[hybrid DFT (HSE06)] K3ReF8 in P63mc, hexagonal: computed smallest direct gap = 3.72 eV
[DFT (r2SCAN)] Ba3ZnGa2 in Cmmm, orthorhombic: Ga 4p orbital occupancy per atom = 2.7, centre of gravity of the occupied Ga 4p states with respect to the Fermi energy = -0.96 eV
[r2SCAN+rVV10] C6H12N2S4 in C2/m, monoclinic: energy separation ΔE to the next valence band = 0.81 eV
[DFT (r2SCAN)] VSe in P63/mmc: K0 = 84 GPa
[r2SCAN+rVV10] SrCdBi2 in I4/mmm, tetragonal: real dielectric function ε1(633 nm) = 14, dielectric loss factor ε″ at 633 nm wavelength = 12
[DFT (r2SCAN)] Na2HfTe3O12 in R-3m, rhombohedral: average Bader volume of Na = 9.8 Å^3, average Bader volume of Hf = 9.9 Å^3, average Bader volume of Te = 8.3 Å^3, average Bader volume of O = 15.7 Å^3
[r2SCAN+rVV10] C12H28N6NiS2 in P-1: Ni-site Vzz = 7.80 ×10²¹ V/m², electric field gradient asymmetry η at the nickel nucleus = 0.51, absolute value of eQV_zz/h at the nickel nucleus = 30.6 MHz, highest NQR transition frequency for Ni = 15.9 MHz, S-site Vzz = 21.3 ×10²¹ V/m², electric field gradient asymmetry η at the sulfur nucleus = 0.09
[DFT (r2SCAN)] Dy8CoGa3 in P63mc, hexagonal (remark: 4f levels left out): distance to the convex hull = 0.0 meV per atom, density = 8.80 g/cc, net non-4f magnetic moment = 0.00 μB per formula unit
[hybrid DFT (HSE06)] CrUMoO6 in P-31c, trigonal: computed bandgap energy = 1.7 eV
[DFT (r2SCAN)] DyRh2Ge2 in I4/mmm, tetragonal: 400–700 nm absorption cross section per volume of a sphere in water in the small-particle limit = 20 μm²/μm³, 700–1350 nm absorption cross section per volume of a sphere in water in the small-particle limit = 5.4 μm²/μm³
[DFT (r2SCAN)] BaMgAg2Zn2 in P-3m1, trigonal: absolute value of eQV_zz/h at the magnesium nucleus = 4.68 MHz, highest NQR transition frequency for Mg = 1.40 MHz, Ag-site Vzz = 7.13 ×10²¹ V/m², electric field gradient asymmetry η at the silver nucleus = 0.00, Zn-site Vzz = 4.31 ×10²¹ V/m², electric field gradient asymmetry η at the zinc nucleus = 0.00
[DFT (r2SCAN)] FeNi2Rh in I-4m2: average Bader volume of Fe = 10.2 Å^3, average Bader volume of Ni = 11.1 Å^3, average Bader volume of Rh = 15.3 Å^3
[DFT (r2SCAN)] ScW2Al4 in I4/mmm, tetragonal: elastic shear modulus = 101 GPa, elastic modulus (E) = 249 GPa, Poisson's coefficient ν = 0.24, density = 7.49 g/cc, bulk modulus −V(∂P/∂V) = 156 GPa, A^U = 0.40
[r2SCAN+rVV10] PaHTeI in R3m: size of the spin moment per protactinium atom with spin-orbit interaction included = 0.71 μB, total spin magnetic moment with spin-orbit coupling = 0.94 μB per formula unit
[r2SCAN+rVV10] Rb2MgGaSb2 in Ibam: perceptual lightness L* = 68, colour parameter a* = 4, CIELAB yellow-blue coordinate b* = 9, metric chroma C*ab = 9
[r2SCAN+U] Ag3CuF8 in C222: Ag 4d orbital occupancy per atom = 9.3, mean energy of the filled silver 4d states measured from the valence band edge = -2.48 eV, Cu 3d orbital occupancy per atom = 9.1, mean energy of the filled copper 3d states measured from the valence band edge = -3.04 eV, F 2p orbital occupancy per atom = 5.6, mean energy of the filled fluorine 2p states measured from the valence band edge = -3.28 eV